Calculated properties

When an added chlorine atom in amorphous Ru₅₀Ta₅₀ (in one cell, at the most stable site, with nearby atoms Ta 2.41, Ta 2.45, Ru 2.48, Ta 2.53, Ta 2.57, Ta 2.66 Å away) is calculated with DFT (r2SCAN) (remark: a learned potential made the glass), the vibration frequency of the softest of the three chlorine modes in a static host is 207 cm^-1, the middle of the three Cl normal-mode frequencies in a rigid host is 251 cm^-1 and the frequency of the highest of three localized Cl vibrations with the host held fixed is 340 cm^-1.
When an added chlorine atom in amorphous Ti₃₇Al₂₇C₃₆ (in one cell, at the most stable site, with nearby atoms Ti 2.41, Al 2.43, Ti 2.56, Ti 2.67, Ti 3.06 Å away) is calculated with DFT (r2SCAN) (remark: a learned potential made the glass), the vibration frequency of the softest of the three chlorine modes in a static host is 188 cm^-1, the middle of the three Cl normal-mode frequencies in a rigid host is 214 cm^-1 and the frequency of the highest of three localized Cl vibrations with the host held fixed is 275 cm^-1.